Simulation summary

Crystal & Case & Method & Remark & Calculated band gap [eV] \\
\hline
Co3Si & (100) film, about 8 Å thick, with Fe for the outermost Co & DFT-r2SCAN & doubtful & 0.0 \\